Simulation summary

G0W0@r2SCAN gives Ag₂O₃Ti (C2/c, #15) a computed difference between the direct and fundamental G0W0 band gaps without excitonic effects of 0.00 eV.
G0W0@r2SCAN predicts that K₂NaO₃Tl (P2₁/c, #14) has a computed difference between the direct and fundamental G0W0 band gaps without excitonic effects of 0.00 eV.
G0W0@r2SCAN predicts that ordered Ga₀.₇₅Al₀.₂₅N (Pm, #6) has a computed difference between the direct and fundamental G0W0 band gaps without excitonic effects of 0.00 eV.
G0W0@r2SCAN predicts that ordered Mg₀.₂Cd₀.₈O (I4̄, #82) has a computed difference between the direct and fundamental G0W0 band gaps without excitonic effects of 0.00 eV.
G0W0@r2SCAN gives MoO₆Sc₂ (P321, #150) a computed difference between the direct and fundamental G0W0 band gaps without excitonic effects of 0.12 eV.
G0W0@r2SCAN gives O₄SrTe (Pbcn, #60) a computed difference between the direct and fundamental G0W0 band gaps without excitonic effects of 0.01 eV.
G0W0@r2SCAN gives CaTi2SnO6 (Pmn21) a computed difference between the direct and fundamental G0W0 band gaps without excitonic effects of 0.00 eV.
G0W0@r2SCAN predicts that BaCaSn (Pnma) has a computed difference between the direct and fundamental G0W0 band gaps without excitonic effects of 0.06 eV.
G0W0@r2SCAN predicts that As₂Mo₂O₁₂Sr (P2₁/c, #14) has a computed difference between the direct and fundamental G0W0 band gaps without excitonic effects of 0.07 eV.
G0W0@r2SCAN gives O₂RbTl (R3̄m, #166) a computed difference between the direct and fundamental G0W0 band gaps without excitonic effects of 0.12 eV.
G0W0@r2SCAN gives magnetoplumbite-type BaGa₁₂O₁₉ a computed difference between the direct and fundamental G0W0 band gaps without excitonic effects of 0.00 eV.
G0W0@r2SCAN gives ZrSiO4 (I41/amd) a computed difference between the direct and fundamental G0W0 band gaps without excitonic effects of 0.28 eV.
G0W0@r2SCAN predicts that As₃KSi₃ (Pbam, #55) has a computed difference between the direct and fundamental G0W0 band gaps without excitonic effects of 0.05 eV.
G0W0@r2SCAN gives ferroelectric LiO₃Ta (R3c, #161) a computed difference between the direct and fundamental G0W0 band gaps without excitonic effects of 0.03 eV.
G0W0@r2SCAN gives tetragonal double perovskite Sr2CdWO6 (I4/m) a computed difference between the direct and fundamental G0W0 band gaps without excitonic effects of 0.00 eV.
G0W0@r2SCAN predicts that zircon-type ScVO4 (I41/amd) has a computed difference between the direct and fundamental G0W0 band gaps without excitonic effects of 0.00 eV.
G0W0@r2SCAN gives NaS₃Tl (Cm, #8) a computed difference between the direct and fundamental G0W0 band gaps without excitonic effects of 0.20 eV.
G0W0@r2SCAN gives Li₂S₄SnZn (Pc, #7) a computed difference between the direct and fundamental G0W0 band gaps without excitonic effects of 0.00 eV.
G0W0@r2SCAN predicts that chalcopyrite As₂CdSi (I4̄2d, #122) has a computed difference between the direct and fundamental G0W0 band gaps without excitonic effects of 0.00 eV.
G0W0@r2SCAN gives BiO₄Te (Cc, #9) a computed difference between the direct and fundamental G0W0 band gaps without excitonic effects of 0.07 eV.
G0W0@r2SCAN predicts that CdMg₂Se₄Zn (I4̄2m, #121) has a computed difference between the direct and fundamental G0W0 band gaps without excitonic effects of 0.00 eV.
G0W0@r2SCAN predicts that BLaN₂ (P1̄, #2) has a computed difference between the direct and fundamental G0W0 band gaps without excitonic effects of 0.22 eV.
G0W0@r2SCAN predicts that GaI₃O₉ (P6₃, #173) has a computed difference between the direct and fundamental G0W0 band gaps without excitonic effects of 0.07 eV.
G0W0@r2SCAN gives O₇STe₂ (Pmn2₁, #31) a computed difference between the direct and fundamental G0W0 band gaps without excitonic effects of 0.08 eV.